{"compound": "InAlGe2O7", "space_group": "Imma, orthorhombic", "method": "TM", "hole effective mass (harmonic mean over directions) [m0]": 1.576}
{"compound": "Ni3Ba", "space_group": "R-3m, rhombohedral", "system": "(11-20) face, 4.1 Å thick film", "method": "r²SCAN+rVV10", "magnetic moment [μ_B/atom]": 0.48}
{"compound": "ZrHf3S6Se2", "space_group": "Pm, monoclinic", "system": "V_Se^{0} (next to 1 Hf and 2 Zr), 24-atom supercell", "method": "DFT (LDA)", "remark": "doubtful: the moment doesn't fit the electron count, so bands are partly filled on this k-mesh", "calculated widest DOS gap near the Fermi level E_F [eV]": 0.359, "calculated energy of the lowest unoccupied state relative to the highest occupied state [eV]": 0.000}
{"compound": "BaCaZn", "space_group": "P4/mmm", "method": "r²SCAN+D3(BJ)", "density of states within about 0.4 eV of the Fermi energy [states/eV per atom]": 0.842}
{"compound": "Sn", "system": "(110) film, about 8 Å thick", "method": "DFT-PBEsol", "unit cell dimension a [Å]": 5.993, "unit cell dimension b [Å]": 8.476, "nearest-neighbor distance averaged over all atoms [Å]": 3.026, "thickness between the outermost atoms [Å]": 7.471}
{"compound": "Ga2Ir", "space_group": "P-62m, hexagonal", "system": "Sn_Ga (12-fold site), 1 out of 18", "method": "hybrid DFT (HSE06)", "substitutional energy [eV]": 1.12}
{"compound": "TlPdLa", "space_group": "P31m, trigonal", "system": "La_Pd^{0} (9-fold site), 27-atom supercell", "method": "rev-vdW-DF2", "density of states within about 0.4 eV of the Fermi energy [states/eV per atom]": 0.673}
{"compound": "Y2CoZn", "space_group": "Fm-3m", "system": "neutral Zn-on-Y antisite, 32-atom cell", "method": "DFT (r2SCAN)", "average nearest-neighbor outward relaxation at the defect site [Å]": -0.089, "maximum host-atom displacement Δr_max [Å]": 0.144}